Task: estimate the PBEsol result for a two-dimensional (2D) nanosheet of ordered MoS0.25Se1.75 [Cm] (2 monolayers) (remark: doubtful).
Answer: electron affinity 4.0 eV

Q: What does RPBE give for the C2 Si1 Ti1 (11-20) surface [P3m1] (6.5-Å-thick slab)?
A: The electron affinity is 3.2 eV.

Q: What does PBEsol give for the ordered Ga0.5Al0.5N (11-20) surface [R3m] (4.7-Å-thick slab)?
A: The electron affinity is 4.0 eV.

Q: What does r2SCAN give for a two-dimensional (2D) nanosheet of Mo1 Se3 Te3 W2 (remark: doubtful)?
A: The electron affinity is 3.9 eV.

Q: What does LDA give for the (11-20) surface of InGa2Al2As5 [R3m] (8.1 Å film)?
A: The electron affinity is 4.3 eV.

Task: estimate the PBE+D3(BJ) result for the (100) surface of KLaC2O6 [Pmn21] (10.2 Å film).
Answer: electron affinity 2.3 eV

Task: estimate the rSCAN result for the (11-20) surface of BiSb [R3m] (6.7 Å film).
Answer: electron affinity 4.4 eV

Q: What does r2SCAN give for the Cd2 Mg1 Se1 Te2 (010) surface [Cm] (11.2-Å-thick slab)?
A: The electron affinity is 3.7 eV.

Q: What does HSE06@PBE give for the monoclinic GaAlO3 (100) surface [C2/m] (11.8-Å-thick slab)?
A: The electron affinity is 3.4 eV.

Task: estimate the r2SCAN result for the ordered Ge0.75Sn0.25 (110) surface [C2/m] (11.9-Å-thick slab passivated with hydrogen).
Answer: electron affinity 3.8 eV

Q: What does HSE06 give for the phenacite-type germanium nitride (0001) surface (7.7-Å-thick slab)?
A: The electron affinity is 4.8 eV.

Q: What does PBEsol give for the ordered Ga0.5Al0.5As0.75Sb0.25 (11-20) surface [R3m] (8.2-Å-thick slab)?
A: The electron affinity is 4.2 eV.

Task: estimate the rVV10 result for a two-dimensional (2D) nanosheet of Ge1 Sb2 Se2 Te2 (remark: doubtful).
Answer: electron affinity 5.5 eV

Q: What does r2SCAN+D4 give for the (110) surface of 3C-SiC [F-43m] (15.4 Å film, hydrogen-capped)?
A: The electron affinity is 3.2 eV.

Q: What does WC give for the In2 N1 P1 (11-20) surface [P3m1] (7.8-Å-thick slab)?
A: The electron affinity is 4.6 eV.

Task: estimate the r2SCAN result for the (110) surface of zinc-blende AlP [F-43m] (3.9 Å film).
Answer: electron affinity 3.6 eV

Q: What does r2SCAN+D4 give for a two-dimensional (2D) nanosheet of Bi1 Sb1 Se2 Te1 [R3m] (2 monolayers) (remark: doubtful)?
A: The electron affinity is 4.6 eV.

Task: estimate the r2SCAN+D4 result for the Au1 K1 S1 (100) surface [Cmcm] (9.4-Å-thick slab).
Answer: electron affinity 2.0 eV

In experiments on MgO (Fm-3m), the electron affinity is 1 eV.
Q: What does PW91 give for the (001) facet of magnesium oxide (MgO) (12.8-Å-thick slab)?
A: The electron affinity is 1.7 eV.

Q: What does PBE give for the (010) surface of CdZn2O3 [Imm2] (10.2 Å film)?
A: The electron affinity is 5.3 eV.

Q: What does PBE+D3(BJ) give for a sheet of AuCuO4F2 [C2] (1 layer)?
A: The electron affinity is 6.0 eV.

Task: estimate the revPBE result for the (010) surface of Ga3As2Sb [Imm2] (12.3 Å film).
Answer: electron affinity 3.7 eV

Measurements on the (110) surface of AlSb (F-43m) find an electron affinity of 3.65 eV (single crystal, (110) face, photoelectric threshold minus gap).
Task: estimate the PBEsol+D3 result for the (110) surface of AlSb [F-43m] (10.9 Å film).
Answer: electron affinity 4.5 eV

Q: What does HSE06 give for the ordered Ge0.25Si0.75 (11-20) surface [P3m1] (7.7-Å-thick slab passivated with hydrogen)?
A: The electron affinity is 2.9 eV.

Task: estimate the r2SCAN result for the ordered In0.8Ga0.2As (100) surface [Imm2] (8.6-Å-thick slab).
Answer: electron affinity 4.0 eV

In the lab, AlN (wurtzite, P63mc) shows an electron affinity of 1.9 eV (298 K).
Task: estimate the PBE result for the (110) surface of AlN [F-43m] (18.5 Å film).
Answer: electron affinity 2.7 eV

Task: estimate the LDA result for a two-dimensional (2D) nanosheet of hafnium disulfide (HfS2) [P6_3mc] (1 layer thick).
Answer: electron affinity 5.4 eV

Q: What does PBE+D3(BJ) give for a sheet of 1T-HfSe2 [P-3m1] (3 layers)?
A: The electron affinity is 5.1 eV.

Task: estimate the PBE result for the In1 N3 Sc2 (110) surface [I4/mmm] (4.6-Å-thick slab).
Answer: electron affinity 3.1 eV

Q: What does PBE give for a two-dimensional (2D) nanosheet of ordered BiSbSe0.25S0.75Te2 (remark: doubtful)?
A: The electron affinity is 3.1 eV.

Q: What does PBE give for the ordered Si0.5Ge0.5O2 (110) surface [C222_1] (5.0-Å-thick slab) (remark: doubtful: the cells may differ in a second way, such as a distortion that only some of them made, so their differences needn't come from the stated change)?
A: The electron affinity is 4.3 eV.

Measurements on HfO2 (phase not stated) find an electron affinity of 2.7 eV.
Task: estimate the PBE result for the (100) surface of HfO2 [P42/nmc] (3.5 Å film).
Answer: electron affinity 1.9 eV